Simulation summary

With r2SCAN+rVV10 with HSE06 band edges, we obtain for a substitutional nitrogen impurity at the sulfur site (N$_{\mathrm{S}}$) in ordered W$_{0.5}$Mo$_{0.5}$S$_2$ (Cmm2) (site 4e at 0 0.38 0.83) a trap level E$_t$ − E$_v$ (0/−) of 0.10 eV and a trap depth E$_c$ − E$_t$ (0/−) of 1.43 eV. With r²SCAN, we obtain for the (0001) surface of Ca4V2O9 (P-3c1) (ending in Ca over 3 O) an outward shift δz of outer Ca atoms with respect to mid-slab of -0.39 angstrom. With r2SCAN+rVV10 with HSE06 band edges, we obtain for interstitial H in HgZn3Te4 (Pmn21) (in the growth that favours it most) a formation energy with the Fermi level at midgap of 2.15 eV. With r²SCAN, we obtain for the (103) surface of ThGeSe (I4/mmm) (ending in half a plane of Ge over Se) a WF of 4.11 eV. Calculations on a substitutional oxygen impurity at the chlorine site (O$_{\mathrm{Cl}}$) in TaI$_2$Cl$_2$ (Immm) with r2SCAN+rVV10 with HSE06 band edges yield a full width at half maximum of the emission band at 300 K for hole capture at charge -1 of 0.34 eV. Calculations on a carbon interstitial (C$_{\mathrm{i}}$) in rhombohedral tetraaluminium tricarbide with r2SCAN with HSE06 band edges yield a no. of unpaired e⁻ (charge +4) of 0.00, a no. of unpaired e⁻ (charge +2) of 0.00, a no. of unpaired e⁻ (charge +1) of 1, a no. of unpaired e⁻ (charge 0) of 0.00, a no. of unpaired e⁻ (charge -1) of 1 and a no. of unpaired e⁻ (charge -2) of 0.00. Calculations on the (110) surface of BaCoF5 (P212121) (ending in half a plane of F over F, F, 2 F and BaCoF2) with r2SCAN+U yield a computed E$_{gap}$ at the surface of 2.09 eV. With r2SCAN+rVV10, we obtain for Bi$_2$SrS$_4$ (R-3m) a ΔE$_{hull}$ of 63 meV per atom, a cohesive energy of the solid of 3.75 eV atom⁻¹, a density of 5.67 g cm⁻³ and a formation energy E$_f$ calculated with spin–orbit coupling (SOC) of -0.893 eV atom⁻¹. Calculations on a vacant sodium site (Va$_{\mathrm{Na}}$) in NaAuI$_4$O$_{12}$ (P1) with r2SCAN with HSE06 band edges yield a no. of unpaired e⁻ (charge +1) of 0.00, a no. of unpaired e⁻ (charge 0) of 1 and a no. of unpaired e⁻ (charge -1) of 0.00. Calculations on a NiPr$_2$BaO$_5$(100) slab (Immm) (outermost layer NiPr2BaO5, subsurface NiPr2BaO5) with r2SCAN+U (remark: 4f levels left out) yield a directionally averaged tensile surface stress of 1.4 N/m. With r2SCAN with HSE06 band edges, we obtain for mercury on the cadmium site (Hg$_{\mathrm{Cd}}$) in ordered Hg$_{0.5}$Cd$_{0.5}$O (R-3m) (in equilibrium with the phases into which the crystal would decompose) a formation energy in the +1 charge state with the Fermi level at the valence band maximum of 0.31 eV and a formation energy in the 0 charge state with the Fermi level at the valence band maximum of 0.64 eV. Calculations on IrRuBa$_2$Ge$_2$ (P-4m2) with r2SCAN+rVV10 yield a layer exfoliation energy of 32.0 meV/Å², an exfoliation energy per atom of 99 meV per atom, a density of states D(E$_F$) of the free-standing layer of 0.82 per eV per atom, a monolayer work function of 2.39 eV and a single-layer total magnetization of 0.48 μB per formula unit. Calculations on paired B-on-Mn and Mn-on-B antisites in tetragonal dimanganese boride (I4/mcm) (charge: 0) with r²SCAN (remark: ends as another defect, in which an exchanged atom lies far from the site that it was given) yield a site-exchange energy for two neighboring atoms of 3.34 eV. Calculations on an oxygen interstitial (O$_{\mathrm{i}}$) in RhYLa$_2$O$_6$ (P2$_1$/c) with HSE06 (remark: further charges may be stable) yield a trap level E$_t$ − E$_v$ (0/2−) of 1.56 eV and a trap depth E$_c$ − E$_t$ (0/2−) of 2.07 eV. With r2SCAN+rVV10, we obtain for a BiGeTe$_3$(11-26) slab (P-31m) (outermost layer Te (out of BiGeTe$_3$), subsurface Ge$_{0.5}$Te$_{1.5}$ (out of BiGeTe$_3$), BiGe$_{0.5}$Te$_{1.5}$ (out of BiGeTe$_3$), BiGeTe$_2$ (out of BiGeTe$_3$) and BiGeTe$_3$) a computed E$_{gap}$ at the surface of 0.49 eV. With r²SCAN, we obtain for a Mg$_4$YSr$_3$(100) slab (P4/mmm) (outermost layer 4 Mg, subsurface Sr$_3$Y) a WF of 3.38 eV. With r2SCAN+rVV10 with HSE06 band edges, we obtain for a substitutional selenium impurity at the arsenic site (Se$_{\mathrm{As}}$) in Ba$_3$As$_{14}$ (P2$_1$/c) (site 4e at 0.39 0.56 0.82) a trap level E$_t$ − E$_v$ (+/0) of 1.00 eV, a trap depth E$_c$ − E$_t$ (+/0) of 0.76 eV, a trap level E$_t$ − E$_v$ (0/−) of 1.32 eV and a trap depth E$_c$ − E$_t$ (0/−) of 0.43 eV. With r2SCAN+rVV10 with HSE06 band edges, we obtain for a substitutional cobalt impurity at the cadmium site (Co$_{\mathrm{Cd}}$) in wurtzite cadmium monosulfide (P6$_3$mc) a PL band width W(300 K) for electron capture by the +1 state of 0.29 eV. With r²SCAN, we obtain for the (110) surface of DyP (Fm-3m) (ending in half a plane of DyP over DyP) an outward shift δz of outer Dy atoms with respect to mid-slab of -0.24 angstrom and an outward shift δz of outer P atoms with respect to mid-slab of -0.05 angstrom. Calculations on a substitutional nickel impurity at the strontium site (Ni$_{\mathrm{Sr}}$) in cubic perovskite strontium titanium trioxide (in the growth that favours it most) with r2SCAN with HSE06 band edges (remark: The perfect crystal gains by a distortion that a defect or a carrier set off in another calculation, so it is probably unstable at 0 K, and these numbers are for the undistorted form) yield a formation energy with the Fermi level at midgap of 1.65 eV. Calculations on a random alloy of Al3FeC3 (R-3m) with r²SCAN yield a V/N of 11.4 Å³/atom. Calculations on a random solid solution of Ni$_{0.375}$Cu$_{0.625}$WO$_4$ (P2/c) with r2SCAN+U yield an E$_{form}$ of -1.81 eV atom⁻¹. Calculations on the tin-oxygen pair (Sn$_{\mathrm{Ga}}$–O$_{\mathrm{i}}$) in β-gallium sesquioxide (C2/m) with HSE06 yield an E$_b$ ((Sn$_{\mathrm{Ga}}$–O$_{\mathrm{i}}$)$^{2+}$ from Sn$_{\mathrm{Ga}}^{+}$ + O$_{\mathrm{i}}^{+}$, energy cost of separating the pair) of -0.45 eV and an E$_b$ ((Sn$_{\mathrm{Ga}}$–O$_{\mathrm{i}}$)$^{-}$ from Sn$_{\mathrm{Ga}}^{+}$ + O$_{\mathrm{i}}^{2-}$, energy cost of separating the pair) of 1.23 eV. With r²SCAN, we obtain for a ZnCu$_2$Zr(111) slab (Fm-3m) (outermost layer a half-occupied layer of Cu, subsurface Zr) a WF of 3.70 eV. Calculations on a strontium tetrafluoroberyllate(001) slab (P2$_1$/c) (outermost layer F, subsurface F, Sr and BeF) with r²SCAN yield a surface energy of 0.48 J m⁻². With r²SCAN, we obtain for a BiBaO$_2$Cl(130) slab (Cmcm) (outermost layer BiO$_2$Cl, subsurface Ba, from the bulk band edges) an E$_{vac}$ − E$_{CBM}$ of 1.43 eV. With r²SCAN, we obtain for the (101) surface of BaAgSF (P4/nmm) (ending in Ba over AgF) a height of occupied surface states above the valence-band maximum (VBM) of 0.18 eV and a directionally averaged tensile surface stress of -0.1 N/m. Calculations on an AlY(110) slab (Cmcm) (outermost layer Y, subsurface Al) with r²SCAN yield a surface energy of 1.44 J m⁻². Calculations on AuBa$_2$ (C2/m) with r2SCAN+rVV10 yield a V/N of 43.1 Å³/atom. With r2SCAN+rVV10, we obtain for a CsP$_7$(100) slab (Pbcm) (outermost layer P, subsurface 2 P) a surface energy of 0.23 J m⁻². Calculations on a neutral vacant rhenium site (Va$_{\mathrm{Re}}$) in C14 Laves phase Re$_2$Tm (site 6h at 0.83 0.66 0.25, Re-rich) with r²SCAN yield an E$_f$ of 3.28 eV. With r2SCAN with HSE06 band edges, we obtain for W on Si's site in diamond cubic Si (Fd-3m) (in the growth that favours it most) (remark: further charges may be stable) a formation energy in the +2 charge state with the Fermi level at the valence band maximum of 5.16 eV, a formation energy in the +1 charge state with the Fermi level at the valence band maximum of 4.84 eV, a formation energy in the 0 charge state with the Fermi level at the valence band maximum of 4.54 eV, a formation energy in the -1 charge state with the Fermi level at the valence band maximum of 5.72 eV and a formation energy in the -2 charge state with the Fermi level at the valence band maximum of 7.24 eV.